Computed values

[rev-vdW-DF2] hexafluoroacetylacetone (enol) adsorbed on bare Pt(111), coverage 0.94 per nm², intact (remark: the same calculation in r2SCAN+rVV10 missed its lab check): adsorption energy E_ads (negative = exothermic) = -1.13 eV
[r2SCAN+rVV10//rev-vdW-DF2] Al(N(CH3)2)3 adsorbed on Al/Ni-terminated NiAl(110) precovered with 21.9 Ni per nm², 1.64 nm² cell (remark: the same calculation in rev-vdW-DF2 missed its lab check on clean surfaces; may include the slab's own magnetism; the program warned about an electronic state): E_ads (negative if bound) = -4.25 eV, adsorption energy penalty vs. the clean surface (positive = weaker binding) = -1.50 eV
[RPBE//rev-vdW-DF2] Al(CH3CH(CH2)CH3)3 adsorbed on Al-terminated RuAl(100) precovered with 2.5 (Cp) per nm², 1.61 nm² cell (remark: the same calculation in rev-vdW-DF2 missed its lab check on clean surfaces): E_ads (negative if bound) = 0.64 eV
[RPBE//rev-vdW-DF2] CH3 at Ni-terminated Ni2Si(100) (δ phase, b < a < c axis convention) precovered by 5.7 CO per nm², 1.05 nm² cell (remark: the same calculation in rev-vdW-DF2 missed its lab check on clean surfaces): E_ads (negative if bound) = -1.42 eV, adsorption energy penalty vs. the clean surface (positive = weaker binding) = 0.22 eV